* chalcopyrite ZnSiAs2: the study of doping limits (r²SCAN, against HSE06's band edges) E_CBM − E_pin for n-type doping 0.431 eV, lowest Fermi level attainable by p-type doping, referenced to the VBM -0.37 eV
* SrLaGaO4 [P212121]: the study of doping limits (r²SCAN, against HSE06's band edges) E_CBM − E_pin for n-type doping 1.77 eV, lowest Fermi level attainable by p-type doping, referenced to the VBM 1.59 eV
* Zn3BeTe4 [P-43m]: the study of doping limits (r²SCAN, against HSE06's band edges) E_CBM − E_pin for n-type doping 0.98 eV, lowest Fermi level attainable by p-type doping, referenced to the VBM -0.65 eV
* Ba2ZnMoO6 [Fm-3m]: the study of doping limits (r²SCAN, against HSE06's band edges) E_CBM − E_pin for n-type doping -0.19 eV, lowest Fermi level attainable by p-type doping, referenced to the VBM 1.65 eV, lower of the n-type and p-type doping limits -0.19 eV
* Sr2LuBiO6 [P21/c]: the study of doping limits (r²SCAN, against HSE06's band edges) E_CBM − E_pin for n-type doping 0.60 eV, lowest Fermi level attainable by p-type doping, referenced to the VBM 1.34 eV
* chalcopyrite AgInS2 [I-42d]: the study of doping limits (r²SCAN, against HSE06's band edges) E_CBM − E_pin for n-type doping -0.18 eV, lowest Fermi level attainable by p-type doping, referenced to the VBM 0.08 eV, larger of the doping-limit offsets E_C − E_lim(n) and E_lim(p) − E_V 0.08 eV
* Zn3Al2S6 [R3]: the study of doping limits (r²SCAN, against HSE06's band edges) E_CBM − E_pin for n-type doping 1.04 eV, lowest Fermi level attainable by p-type doping, referenced to the VBM 0.99 eV
* MgZnTi2O6 [R3]: the study of doping limits (r²SCAN, against HSE06's band edges) E_CBM − E_pin for n-type doping 0.75 eV, lowest Fermi level attainable by p-type doping, referenced to the VBM 2.16 eV
* Tl2ZrS3 [P21/m]: the study of doping limits (r²SCAN+rVV10, against HSE06's band edges) E_CBM − E_pin for n-type doping -0.09 eV, lowest Fermi level attainable by p-type doping, referenced to the VBM -0.42 eV
* Al2SbP [I-42d]: the study of doping limits (r²SCAN+rVV10, against HSE06's band edges) E_CBM − E_pin for n-type doping -0.56 eV, lowest Fermi level attainable by p-type doping, referenced to the VBM -0.31 eV
* SbO(AsO4) [P212121]: the study of doping limits (r²SCAN, against HSE06's band edges) E_CBM − E_pin for n-type doping -1.15 eV, lowest Fermi level attainable by p-type doping, referenced to the VBM 1.33 eV
* BaAg2SnS4 [I-42m]: the study of doping limits (r²SCAN, against HSE06's band edges) E_CBM − E_pin for n-type doping 0.52 eV
* Cd4ZnS5 [I-4m2]: the study of doping limits (r²SCAN+rVV10, against HSE06's band edges) E_CBM − E_pin for n-type doping -0.58 eV, lowest Fermi level attainable by p-type doping, referenced to the VBM -0.06 eV
* SrCaTi2O6 [Cmcm]: the study of doping limits (r²SCAN, against HSE06's band edges) E_CBM − E_pin for n-type doping -1.08 eV
* BaAg2Te2 [Pnma]: the study of doping limits (r²SCAN, against HSE06's band edges) E_CBM − E_pin for n-type doping 0.779 eV, lowest Fermi level attainable by p-type doping, referenced to the VBM -0.33 eV
* CuAu-I InAlAs2: the study of doping limits (r²SCAN+rVV10, against HSE06's band edges) E_CBM − E_pin for n-type doping -0.37 eV, lowest Fermi level attainable by p-type doping, referenced to the VBM -0.40 eV, lower of the n-type and p-type doping limits -0.40 eV
* Hf3TiO8 [P-1]: the study of doping limits (r²SCAN, against HSE06's band edges) E_CBM − E_pin for n-type doping -0.13 eV, lowest Fermi level attainable by p-type doping, referenced to the VBM 1.04 eV
* Rb2MgSnTe4 [I-42m]: the study of doping limits (r²SCAN, against HSE06's band edges) E_CBM − E_pin for n-type doping 0.165 eV
* BaSr4Au2O8 [I4/mmm]: the study of doping limits (r²SCAN, against HSE06's band edges) E_CBM − E_pin for n-type doping 0.936 eV, lowest Fermi level attainable by p-type doping, referenced to the VBM 0.48 eV
* Mg3HgTe4 [P-43m]: the study of doping limits (r²SCAN+rVV10, against HSE06's band edges) E_CBM − E_pin for n-type doping 0.03 eV, lowest Fermi level attainable by p-type doping, referenced to the VBM 0.36 eV, lower of the n-type and p-type doping limits 0.03 eV
* MgInGaTe4 [I-4]: the study of doping limits (r²SCAN+rVV10, against HSE06's band edges) E_CBM − E_pin for n-type doping 0.66 eV, lowest Fermi level attainable by p-type doping, referenced to the VBM 0.74 eV
* InO [I4/mmm]: the study of doping limits (r²SCAN, against HSE06's band edges) E_CBM − E_pin for n-type doping -1.48 eV, lowest Fermi level attainable by p-type doping, referenced to the VBM 0.68 eV
* CuGeAsS [R3m]: the study of doping limits (r²SCAN, against HSE06's band edges) E_CBM − E_pin for n-type doping -0.47 eV, lowest Fermi level attainable by p-type doping, referenced to the VBM -0.78 eV
* AgCd2InS4 [Pmn21]: the study of doping limits (r²SCAN+rVV10, against HSE06's band edges) E_CBM − E_pin for n-type doping 0.32 eV, lowest Fermi level attainable by p-type doping, referenced to the VBM 0.74 eV